First-principles data

When MnAu₁₂In₃ [P4/mmm, tetragonal] is calculated with r²SCAN, the formation energy per atom is -0.14 eV atom⁻¹. We ran r²SCAN on Rb₃Cd₂SnF₉ [P3̄m1, trigonal] and found that its formation energy per atom is -2.65 eV atom⁻¹. When NaCaYH₆ [P6̄, hexagonal] is calculated with r²SCAN, the formation energy per atom is -0.62 eV atom⁻¹. We ran r²SCAN on Ca₂ScSbO₆ [C2/m, monoclinic] and found that its formation energy per atom is -2.94 eV atom⁻¹.